According to r²SCAN+rVV10//rev-vdW-DF2, the elementary step C2H2* → CHC* + H* on CH3C-covered Rh(111) with 4.0 preadsorbed CH3C per nm² (A = 1.01 nm²) (remark: the same calculation in rev-vdW-DF2 missed its lab check on clean surfaces' barriers; any barrier to entering the layer is left out; the slab's lower magnetic state isn't used) has a transition-state energy relative to the gas-phase reactant of -2.03 eV.
According to RPBE ΔSCF on r²SCAN+rVV10 geometries, a Cl atom (bonded to Si of the surface; one of 2 alike) of reacted SOCl2 (split into OS (on Ni and Si) and 2 × Cl (on Si)) on clean NiSi(010) (Pnma setting, b the shortest axis) (adsorbate coverage of 0.89 per nm²) (remark: not checked against measurements; the thin slab distorts; the surface is metastable, as it has a lower form; other products may be lower) has a Cl 2p3/2 CLS vs. S-bonded Cl in gas-phase SOCl2 (WF of the adsorbate-free surface added) of -3.34 eV.
At the r²SCAN+rVV10 level, the 180° domain wall on (10-10) in R3c LiNbO3 (the X wall, at -1% biaxial strain across the polar axis) (remark: not checked against measurements) shows a difference in polarization between the domains on either side of the wall of 169.8 μC/cm2, a domain-wall expansion (wall-normal) of 0 pm and a largest Bloch-like polar displacement in the wall of 0.000 Å.
According to harmonic transition-state theory on RPBE//rev-vdW-DF2, CO* ⟶ C* + O* on TaSi2(10-12) with Si termination has a log₁₀ of the forward rate constant k_f (s⁻¹) at 200 °C of -2.9, a log₁₀ of the forward rate constant k_f (s⁻¹) at 300 °C of -0.4, a log₁₀ of the forward rate constant k_f (s⁻¹) at 400 °C of 1.4 and a base-10 logarithm of the reactive sticking coefficient at 300 °C of -7.5.